Within HSE06, a C–Si defect pair (C_Ge–Si_Ge) in germanium (Ge) (at the measured lattice, charge 0, C3v symmetry, local vibrational mode: the 3rd highest of 4, 2-fold degenerate) is found to have a harmonic wavenumber for a supercell of 64 lattice sites with single-k-point sampling of 365 cm-1.